formula  symmetry  case  theory  result
Au₂In  I4/mmm, No. 139  on the lattice of Au2Al  r2SCAN meta-GGA  density of states N(E) averaged over approximately EF ± 0.2 eV 0.223 states/eV per atom; Fermi-surface average of vF 13.10 10⁵ m/s
CdGaZn₂  P4/mmm, No. 123  on the lattice of AuZn2Ga  r2SCAN+SOC  density of states N(E) averaged over approximately EF ± 0.2 eV 0.220 states/eV per atom